Calculated properties

Within r²SCAN, substitutional tin on an zirconium site in a-ZrB2 (average over sites) (remark: not checked against measurements; a learned potential made the glass; some hops end in hardly any well; sites were chosen for an easy hop of the host's atom) is found to have a barrier to hop into a neighbouring Zr vacancy of 0.72 eV.